Calculated properties

hydroxylated rutile SnO2(110), with 4.7 terminal OH and 4.7 bridging OH per nm², ordered monolayer of the silanetriol C12H28O3Si (O-H* + R-Si(OH)3 → O-Si(OH)2R* + H2O, R = dodecyl), 3.11 molecules/nm², 2 per cell by optB88-vdW on rev-vdW-DF2 geometries (remark: not checked against measurements; sensitive to the slab's thickness; the silanes aren't cross-linked) -> ΔE_rxn per molecule (vs uncoated surface + gas, negative if favourable) -1.89 eV
bare tetragonal SrTiO3(001), SrO-ended, ordered monolayer of the sulfonic acid C4H10O3S (R-SO3H → RSO3* + H*, R = butyl, H* on a surface anion), 4.95 molecules per nm², 3 per cell by BEEF-vdW on rev-vdW-DF2 geometries (remark: not checked against measurements) -> ΔE_rxn per molecule (vs uncoated surface + gas, negative if favourable) -2.39 eV
clean anatase TiO2(101) surface, ordered monolayer of the carboxylic acid C12H22O2 (R-COOH → RCOO* + H*, R = undec-10-enyl, H* on a surface anion), 2.58 molecules/nm², 1 per cell by r2SCAN+rVV10 on rev-vdW-DF2 geometries (remark: not checked against measurements) -> ΔE_rxn per molecule (vs uncoated surface + gas, negative if favourable) -2.22 eV
H-terminated diamond(111), with one H on each top C atom, ordered monolayer of the alkene C12H7F17 (C-H* + R-CH=CH2 → C-CH2CH2R*, R = 1H,1H,2H,2H-perfluorodecyl), 3.04 molecules/nm², 1 per cell by rev-vdW-DF2 (remark: not checked against measurements) -> ΔE_rxn per molecule (vs uncoated surface + gas, negative if favourable) -1.01 eV, reaction energy per unit area relative to the uncoated surface and gas-phase molecules (negative = favorable) -3.1 eV/nm²